Calculated properties

formula & symmetry & case & functional & remark & result \\
\hline
Ba$_2$CaTaO$_6$ (barium calcium tantalum oxide) & C2/m, #12 & - & MACE-MPA-0 (machine-learned potential) & - & lowest zone-centre optic mode frequency (negative when imaginary) 19.49 cm⁻¹ \\
Zr$_3$V$_3$C$_5$N & P4/mmm, #123 & - & HSE12 & - & calculated band gap 0.0 eV \\
Mg$_5$CdS$_6$ (magnesium cadmium sulfide) & C2/m, #12 & - & DFT-HSE06 & - & calculated band gap 3.1 eV \\
Ag$_2$LiRhH$_6$ (silver lithium rhodium hydride) & Fm$\bar{3}$m, #225 & - & PET-OMAD-S (machine-learned potential) & - & atomic volume 8 Å³/atom \\
Ti2WMoS2Se6 & Pmm2 & +2% biaxial strain in the (010) plane, other dimensions held & HSE06+D3(BJ) & - & density of states within about 0.4 eV of the Fermi energy 0.278 states/eV per atom; E$_{strain}$ 10.78 meV per atom; average in-plane stress (σ$_{xx}$ + σ$_{yy}$)/2 (tensile > 0) 4.368 GPa \\
MoNi3 & R-3m & - & DFT-r2SCAN & - & density of states within about 0.2 eV of the Fermi energy 1.248 states/eV per atom; mean Fermi velocity ⟨v$_F$⟩ 3.178 10⁵ m/s; degree of spin polarisation around E$_F$ -53.81 %; maximum spin magnetic moment on a single atom 0.732 μ_B \\
TiPtO$_4$ (titanium platinum oxide) & I4$_1$md, #109 & - & DFT-PBEsol & - & elastic Debye temperature θ$_D$ 484.5 K \\
Mg-Y-Pt compound Mg$_2$YPt$_2$ & I4/mmm, #139 & - & PET-OMat-S (machine-learned potential) & without LO-TO splitting & highest optical phonon frequency at Γ 348 cm⁻¹ \\
NbMo$_7$C$_4$ (niobium molybdenum carbide) & P3m1, #156 & - & DFT-PBEsol & - & density of states within about 0.4 eV of the Fermi energy 0.448 states/eV per atom; G$_H$ 154.6 GPa; Young's modulus (Voigt–Reuss–Hill average) 392.2 GPa; highest Γ-point phonon frequency of the simulation cell 683.2 cm⁻¹; Mo$_2$C–Nb$_2$C mixing energy (P$\bar{3}$m1 endmembers as reference) -18.84 meV per atom; ν$_H$ 0.269 \\
ZnSi & R-3m & - & DFT-r2SCAN & - & density of states within about 0.2 eV of the Fermi energy 0.355 states/eV per atom; direction-averaged Drude plasma frequency 11.92 eV; basal-plane Drude plasma energy ħω_p 12.11 eV; c-axis Drude plasma frequency 11.53 eV; directionally averaged resistivity–mean free path product 5.316 10⁻¹⁶ Ω m²; resistivity–mean free path product in the basal plane 5.144 10⁻¹⁶ Ω m² \\
Sc4In2AsTe & Cmmm & - & DFT-PBEsol & - & atomic volume 23 Å³/atom \\
lanthanum yttriate & C2/m, #12 & - & r2SCAN+rVV10 & doubtful: the cell and its end members may not have kept one structure & La$_2$O$_3$–Y$_2$O$_3$ mixing energy (P$\bar{3}$m1 endmembers as reference) 29.19 meV per atom \\
Sr-Pt-Ga compound SrPt$_3$Ga$_4$ & P4/mmm, #123 & - & DFT (LDA) & - & density of states within about 0.2 eV of the Fermi energy 0.444 states/eV per atom \\
Ti$_2$SSe$_2$Te & P3m1, #156 & - & r2SCAN+rVV10 & - & lowest zone-centre optic mode frequency (negative when imaginary) 27.64 cm⁻¹ \\
Y2Ag2TeSSe2 & Cm & - & DFT-r2SCAN & - & average electron effective mass 0.48 m_0 \\
V6C3N & R3 & on the lattice of Ta6C3N & optB88-vdW & - & density of states within about 0.2 eV of the Fermi energy 0.885 states/eV per atom \\
InAl2P3 & I-4m2 & +1% biaxial strain in the (001) plane & DFT-r2SCAN & - & calculated lowest direct bandgap 2.107 eV \\
CdSnSiO$_5$ & C2/c, #15 & - & DFT-r2SCAN & - & atomic volume 12 Å³/atom \\
cubic perovskite CsHgCl$_3$ & - & - & M06-SX & doubtful & calculated lowest direct bandgap 2.398 eV \\
KMgBN$_2$ & I$\bar{4}$m2, #119 & - & evGW@r2SCAN & - & calculated band gap 3.3 eV \\
Ta-Nb-Ru-Rh compound TaNbRu$_4$Rh$_2$ & P4/mmm, #123 & - & PET-OMat-S (machine-learned potential) & - & formation energy from the elements -0.3 eV/atom \\
Rb$_2$CaMgSb$_2$ (rubidium calcium magnesium antimonide) & P$\bar{4}$m2, #115 & - & PET-OMat-S (machine-learned potential) & - & atomic volume 38 Å³/atom \\
BaAgSi3 & I4mm & - & DFT-PBEsol & - & lowest zone-centre optic mode frequency (negative when imaginary) 109.0 cm⁻¹; ρ$_{ph}$(300 K) in the ab plane 12.68 μΩ cm; c-axis electron-phonon resistivity at 300 K 64.71 μΩ cm; λ$_{ep}$ 0.357; electronic MFP λ$_e$ (T = 300 K) 11.41 nm \\
Cs4Br2IClF4 & Amm2 & - & r2SCAN+SOC & - & atomic volume 32 Å³/atom \\